{"compound": "Ca2Ni2Zn", "space_group": "Immm", "method": "r2SCAN meta-GGA", "E_form [eV per atom]": -0.20}
{"compound": "Sc2IrAu", "space_group": "P4/mmm", "method": "r2SCAN meta-GGA", "E_form [eV per atom]": -0.94}